Calculated properties

| formula | case | theory | remark | formation energy (against CH4(g) and H2(g)) [eV] | change in adsorption energy from the clean surface (positive if weaker) [eV] |
|---|---|---|---|---|---|
| atomic C adsorbed on Al-terminated γ-TiAl(110) precovered with 15.3 Al per nm² | simulation cell of 1.37 nm² in the surface plane | rev-vdW-DF2 | this method missed its lab check on clean surfaces | 1.22 | -0.02 |